TiN [Fm-3m], P at a vacancy trap on the Ti sublattice, P at a site neighboring 3 N by PBEsol on rescaled r2SCAN geometries (remark: not checked against measurements; the small cell strains the interstitial, raising its energy) → binding energy E_b between the vacancy and the P interstitial (zero-point vibrations omitted, positive if binding is favourable) 6.22 eV, P–vacancy binding energy (relative to interstitial P, positive for attraction, with r2SCAN ZPE correction) 6.23 eV